DFT results

PaAs₂ (P4/nmm)
functional: r²SCAN
density: 9.65 g cm⁻³
energy relative to competing phases: -143 meV/atom
E_coh: 5.10 eV per atom
DOS at EF: 0.61 per eV per atom

BaInO2Cl (P63/mmc)
functional: r²SCAN
magnetic moment per atom: 0.00 μ_B/atom

Bi₄Mg₅Pr (P3̄m1)
functional: r²SCAN
volume: 29.2 Å3/atom

BaLi₄As₂ (R3̄m)
functional: r²SCAN
magnetic moment per atom: 0.00 μ_B/atom

BaSmIr (P4/nmm)
functional: r²SCAN
remark: 4f moments left out
magnetic moment per atom: 0.00 μ_B/atom

Cs2AgAuCl6 (C2221)
functional: HSE06
calculated smallest valence-to-conduction band separation at the same k-point: 2.93 eV

Mn₃Hg₇F₂₀ (R3̄m)
functional: r²SCAN+U
volume: 13.5 Å3/atom

Re₂EuSi₂ (I4/mmm)
functional: r²SCAN
ΔHf: -0.38 eV per atom

BeCa₂P₂ (Ibam)
functional: PBE
calculated smallest valence-to-conduction band separation at the same k-point: 1.10 eV

cubic Sn₂K₂O₃
functional: an optimally tuned hybrid (PBE-based, with a spin-orbit correction)
calculated Eg,dir − Eg,fund (OT hybrid functional): 0.02 eV

CrVAsO6 (P312)
functional: r²SCAN
density: 5.25 g cm⁻³
E_coh: 5.12 eV per atom

Pb₂Rb₂O₃ (R32)
functional: HSE06 with spin-orbit coupling
calculated E_gap: 1.76 eV